Simulation summary

the (010) RuCo2Ni2Al5 surface in Amm2 (film 4.0 angstroms in thickness) was studied in vdW-DF2, where its total magnetic moment per atom equals 0.2 μB per atom.
MgYCo3Cu in R3m was studied in r2SCAN, where its total magnetic moment per atom equals 0.6 μB per atom.
Within r2SCAN, LaYPt4Ni6 in Immm is found to have a total magnetic moment per atom of 0.3 μB per atom.
A slab cut parallel to the (100) plane of Hf2Co2In (ca. 7 Å thick, in the ordered crystal's own setting, outermost Co sites occupied by Mn) was studied in HSE06, where its total magnetic moment per atom equals 0.8 μB per atom.